Calculations on Cs3SrMg2Cl9 in #164 with r2SCAN+rVV10 shifted to the HSE06 gap yield a threshold energy for direct absorption of 1 per micrometer of 6.66 eV, a computed absorption edge offset above Eg of 0.30 eV, a threshold energy for direct absorption of 10 per micrometer of 7.44 eV, an optical absorption coefficient for vertical transitions at a wavelength of 589 nm of 0.00 per μm and a photovoltaic efficiency limit of a 0.5 μm film from direct optical transitions of 0.0 %.

Calculations on C18H32CuN2O16 in #2 with r2SCAN+rVV10 shifted to the HSE06 gap yield a threshold energy for direct absorption of 1 per micrometer of 5.58 eV, a computed absorption edge offset above Eg of 1.16 eV, a threshold energy for direct absorption of 10 per micrometer of 6.28 eV, an optical absorption coefficient for vertical transitions at a wavelength of 589 nm of 0.00 per μm and a photovoltaic efficiency limit of a 0.5 μm film from direct optical transitions of 0.0 %.

With r2SCAN shifted to the HSE06 gap, we obtain for perovskite CaTiO3 in #62 a threshold energy for direct absorption of 1 per micrometer of 3.97 eV, a computed absorption edge offset above Eg of 0.05 eV, a threshold energy for direct absorption of 10 per micrometer of 4.21 eV, an optical absorption coefficient for vertical transitions at a wavelength of 589 nm of 0.00 per μm and a photovoltaic efficiency limit of a 0.5 μm film from direct optical transitions of 0.0 %.

Calculations on C18H15FN2O2 in P-1 with r2SCAN+rVV10 shifted to the HSE06 gap yield a threshold energy for direct absorption of 1 per micrometer of 3.93 eV, a computed absorption edge offset above Eg of 0.10 eV, a threshold energy for direct absorption of 10 per micrometer of 4.27 eV, an optical absorption coefficient for vertical transitions at a wavelength of 589 nm of 0.00 per μm and a photovoltaic efficiency limit of a 0.5 μm film from direct optical transitions of 0.1 %.

Calculations on Sr3O2I2 in #12 with r2SCAN+rVV10 shifted to the HSE06 gap yield a threshold energy for direct absorption of 1 per micrometer of 4.23 eV, a computed absorption edge offset above Eg of 0.12 eV, a threshold energy for direct absorption of 10 per micrometer of 5.48 eV, an optical absorption coefficient for vertical transitions at a wavelength of 589 nm of 0.00 per μm and a photovoltaic efficiency limit of a 0.5 μm film from direct optical transitions of 0.0 %.

With r2SCAN shifted to the HSE06 gap, we obtain for Tl2CaF8 in #12 a threshold energy for direct absorption of 1 per micrometer of 5.12 eV, a computed absorption edge offset above Eg of 0.27 eV, a threshold energy for direct absorption of 10 per micrometer of 5.70 eV, an optical absorption coefficient for vertical transitions at a wavelength of 589 nm of 0.00 per μm and a photovoltaic efficiency limit of a 0.5 μm film from direct optical transitions of 0.0 %.

Calculations on C4H14Br2N2 in #14 with r2SCAN+rVV10 shifted to the HSE06 gap yield a threshold energy for direct absorption of 1 per micrometer of 6.30 eV, a computed absorption edge offset above Eg of 0.17 eV, a threshold energy for direct absorption of 10 per micrometer of 6.51 eV, an optical absorption coefficient for vertical transitions at a wavelength of 589 nm of 0.00 per μm and a photovoltaic efficiency limit of a 0.5 μm film from direct optical transitions of 0.0 %.

Calculations on PtO2N2 in R-3m with r2SCAN+rVV10 shifted to the HSE06 gap yield a threshold energy for direct absorption of 1 per micrometer of 3.97 eV, a computed absorption edge offset above Eg of 0.62 eV, a threshold energy for direct absorption of 10 per micrometer of 4.01 eV, an optical absorption coefficient for vertical transitions at a wavelength of 589 nm of 0.00 per μm and a photovoltaic efficiency limit of a 0.5 μm film from direct optical transitions of 0.0 %.

Calculations on KAlB14 in #74 with r2SCAN shifted to the HSE06 gap yield a threshold energy for direct absorption of 1 per micrometer of 3.22 eV, a computed absorption edge offset above Eg of 0.45 eV, a threshold energy for direct absorption of 10 per micrometer of 3.49 eV, an optical absorption coefficient for vertical transitions at a wavelength of 589 nm of 0.00 per μm and a photovoltaic efficiency limit of a 0.5 μm film from direct optical transitions of 2.5 %.

With r2SCAN shifted to the HSE06 gap, we obtain for CaMgCdF6 in #102 a threshold energy for direct absorption of 1 per micrometer of 7.68 eV, a computed absorption edge offset above Eg of 0.55 eV, a threshold energy for direct absorption of 10 per micrometer of 8.16 eV, an optical absorption coefficient for vertical transitions at a wavelength of 589 nm of 0.00 per μm and a photovoltaic efficiency limit of a 0.5 μm film from direct optical transitions of 0.0 %.

Calculations on NbO2Br in Pnma with r2SCAN+rVV10 shifted to the HSE06 gap yield a threshold energy for direct absorption of 1 per micrometer of 2.98 eV, a computed absorption edge offset above Eg of 0.26 eV, a threshold energy for direct absorption of 10 per micrometer of 3.05 eV, an optical absorption coefficient for vertical transitions at a wavelength of 589 nm of 0.00 per μm and a photovoltaic efficiency limit of a 0.5 μm film from direct optical transitions of 4.6 %.

Calculations on AgNb3O8 in #14 with r2SCAN shifted to the HSE06 gap yield a threshold energy for direct absorption of 1 per micrometer of 3.33 eV, a computed absorption edge offset above Eg of 0.10 eV, a threshold energy for direct absorption of 10 per micrometer of 3.47 eV, an optical absorption coefficient for vertical transitions at a wavelength of 589 nm of 0.00 per μm and a photovoltaic efficiency limit of a 0.5 μm film from direct optical transitions of 2.0 %.

With r2SCAN shifted to the HSE06 gap, we obtain for GdScO3 in #167 a threshold energy for direct absorption of 1 per micrometer of 5.63 eV, a computed absorption edge offset above Eg of 0.16 eV, a threshold energy for direct absorption of 10 per micrometer of 5.83 eV, an optical absorption coefficient for vertical transitions at a wavelength of 589 nm of 0.00 per μm and a photovoltaic efficiency limit of a 0.5 μm film from direct optical transitions of 0.0 %.

Calculations on KNa2P3O9 in #2 with r2SCAN shifted to the HSE06 gap yield a threshold energy for direct absorption of 1 per micrometer of 8.06 eV, a computed absorption edge offset above Eg of 0.90 eV, a threshold energy for direct absorption of 10 per micrometer of 9.07 eV, an optical absorption coefficient for vertical transitions at a wavelength of 589 nm of 0.00 per μm and a photovoltaic efficiency limit of a 0.5 μm film from direct optical transitions of 0.0 %.

Calculations on LiBaPO4 in #159 with r2SCAN shifted to the HSE06 gap yield a threshold energy for direct absorption of 1 per micrometer of 7.46 eV, a computed absorption edge offset above Eg of 1.09 eV, a threshold energy for direct absorption of 10 per micrometer of 7.65 eV, an optical absorption coefficient for vertical transitions at a wavelength of 589 nm of 0.00 per μm and a photovoltaic efficiency limit of a 0.5 μm film from direct optical transitions of 0.0 %.

With r2SCAN+U+rVV10 shifted to the HSE06 gap, we obtain for VF4 in #12 a threshold energy for direct absorption of 1 per micrometer of 6.16 eV, a computed absorption edge offset above Eg of 2.09 eV, a threshold energy for direct absorption of 10 per micrometer of 6.23 eV, an optical absorption coefficient for vertical transitions at a wavelength of 589 nm of 0.00 per μm and a photovoltaic efficiency limit of a 0.5 μm film from direct optical transitions of 0.0 %.